crystal, space group, theory, result
La3Rh2(CN)2N, "I4/mmm, no. 139", DFT-r2SCAN, Re(ε) at 633 nm 7.8; imaginary part of the dielectric function at 633 nm 5.8
K2Zn2Te2S, "C2/m, no. 12", r2SCAN+rVV10, electron effective mass along b 0.17 m_e; m_e* at 12° from the (100) plane normal 0.46 m_e; electron effective mass at 12° from the c axis 1.6 m_e
InTe2, "Cmcm, no. 63", DFT-HSE06, computed electronic band gap E_g with SOC included 0.00 eV
MnGaSn, "I4/mmm, no. 139", DFT-r2SCAN, d_NN(Mn–Ga) 2.69 Å; d_NN(Ga–Sn) 2.73 Å
BaCu7Zn5, "Imm2, no. 44", DFT-r2SCAN, formation energy -0.02 eV/atom
Cs2CuCl3, "C2/c, no. 15", r2SCAN+rVV10, volume 31.6 Å³/atom
Y3ScP4, "Cmmm, no. 65", DFT-r2SCAN, bulk modulus B_0 92 GPa
Ni7Ge8, "P2/m, no. 10", DFT-r2SCAN, elastic modulus c46 0.7 GPa
Zr15VO32, "P1, no. 1", r2SCAN+U, bulk/shear modulus ratio 2.33; longitudinal sound velocity 7.48 km/s; shear wave velocity 3.91 km/s; mean sound speed 4.37 km/s; T_D 573 K; minimal lattice thermal conductivity (k_min) 1.6 W/m·K
La3Cu4Si4, Immm, DFT-r2SCAN, nearest-neighbour Si–Si distance 2.38 Å; nearest-neighbour Cu–Cu distance 2.45 Å; d_NN(Cu–Si) 2.50 Å; d_NN(La–Si) 3.06 Å
CsBrF6, R-3, DFT-r2SCAN, electron effective mass in the ab plane 7.3 m_e; electron effective mass m_e* along the c direction 6.8 m_e
CdZnGe2P4, "I-4, no. 82", DFT-r2SCAN, electron occupation of the 4p subshell per germanium atom 2.4; electron occupation of the 3p subshell per phosphorus atom 4.0; centre of gravity of the occupied P 3p states with respect to the top of the valence band -2.97 eV
Fe4Ni15As, "P4/mmm, no. 123", DFT-r2SCAN, formation energy -0.13 eV/atom
Rh3B2, R-3c, DFT-r2SCAN, reflectivity (450 nm) 35 %; reflectivity (550 nm) 52 %; reflectivity (633 nm) 60 %; reflectivity (650 nm) 60 %
Ba2VO3(PO4), Cm, DFT-r2SCAN, average volume of barium atoms by Bader partitioning 26.4 Å³; average volume of vanadium atoms by Bader partitioning 7.8 Å³; average volume of phosphorus atoms by Bader partitioning 2.9 Å³; average volume of oxygen atoms by Bader partitioning 18.3 Å³
Eu2SI2, "R-3m, no. 166", r2SCAN+rVV10 shifted to the HSE06 gap, "computed blueshift of the absorption onset from the bandgap 0.19 eV; direct absorption edge (α = 10 μm⁻¹) 1.78 eV; direct absorption coefficient at 589 nm 28 per μm; ideal solar cell efficiency η (thickness L = 0.5 μm, direct absorption) 23.9 %"
La12AlSi5, "Immm, no. 71", DFT-r2SCAN, elastic modulus c44 26.6 GPa; elastic modulus c55 22.6 GPa; elastic modulus c66 20.5 GPa
PuPd6Hg, "P4/mmm, no. 123", DFT-r2SCAN, volume 16.8 Å³/atom
La3Al4Sn2, "C2/m, no. 12", DFT-r2SCAN, average volume of lanthanum atoms by Bader partitioning 25.2 Å³; average volume of aluminum atoms by Bader partitioning 19.2 Å³; average volume of tin atoms by Bader partitioning 38.5 Å³
La3Pd4Zn7, "C2/m, no. 12", DFT-r2SCAN, ħω_p 3.42 eV; square root of the mean-square Fermi velocity 4.06 ×10⁵ m/s; electrical resistivity times electron MFP 18.4 ×10⁻¹⁶ Ω m²; smallest principal plasma frequency 2.67 eV; plasma frequency along the direction where it is highest 4.25 eV; ρλ along the most favorable axis 12.5 ×10⁻¹⁶ Ω m²
KMo(SO4)2, "P-3, no. 147", r2SCAN+U, valence band edge splitting ΔE_v between spin channels 1.36 eV; opposite-spin conduction band edge above the CBM 0.18 eV
HgPu(SO4)2, "C2/m, no. 12", r2SCAN+rVV10, average partial charge on mercury by Bader partitioning 0.32 e; average partial charge on plutonium by Bader partitioning 2.59 e; average partial charge on sulfur by Bader partitioning 4.11 e; average partial charge on oxygen by Bader partitioning -1.39 e
Cs2NaTbBr6 elpasolite, -, r2SCAN+rVV10, CBM effective mass 1.50 m_e
C8H16CuN8Pt, "P-1, no. 2", r2SCAN+rVV10, Curie–Weiss temperature 0.035 K
Zr2Ir3Si, R-3m, DFT-r2SCAN, interband ε_2 at 0.5 eV 58; interband ε_2 at 0.75 eV 48; interband ε_2 at 1 eV 40; interband ε_2 at 1.25 eV 33; interband ε_2 at 1.5 eV 30; interband ε_2 at 2 eV 22
DyPdSn, "Pnma, no. 62", DFT-r2SCAN, average partial charge on dysprosium by Bader partitioning 1.61 e; average partial charge on palladium by Bader partitioning -1.19 e; average partial charge on tin by Bader partitioning -0.41 e
LaNiPtAl2, "P4/nmm, no. 129", DFT-r2SCAN, volume 18.6 Å³/atom
TaFeNiRh, Pmmm, DFT-r2SCAN, volume 13.2 Å³/atom
HfTiSnO6, P42nm, r2SCAN shifted to the HSE06 gap, "n_⊥c (λ = 589 nm) 2.13; n (E ∥ c, λ = 589 nm) 2.25"
Fr2Li2CoO4, "P-1, no. 2", r2SCAN+U, formation energy -1.56 eV/atom
CsV(SO4)2, P-3, r2SCAN+U, pressure derivative of the band gap 30.7 meV/GPa; computed band gap volume deformation potential -0.88 eV; computed V(∂E_g^dir/∂V) -0.32 eV; logarithmic volume derivative of the magnetic moment 0.01; bulk modulus 28.7 GPa
Hg3OCl4, "P213, no. 198", DFT-HSE06, computed lowest direct bandgap 2.99 eV; computed electronic band gap E_g with SOC included 2.70 eV; computed minimum direct band gap with spin-orbit coupling 2.89 eV